Simulation summary

* AgTe3I (Pmna), Se substituting for Te (3-fold site), 1 in 24: DD-RSH-CAM calculated widest gap in the density of states around E_F 1.855 eV, calculated E_gap (HOMO-LUMO) 1.855 eV
* tetragonal AgGaTe2 (silver gallium telluride) (I-42d), beryllium at the gallium position (Be_Ga), substitution level 1/8: DFT (PBEsol) calculated widest gap in the density of states around E_F 0.423 eV, calculated E_gap (HOMO-LUMO) 0.000 eV [lab value: undoped AgGaTe2 (chalcopyrite, I-42d): band gap = 1.32 eV (298 K, direct)]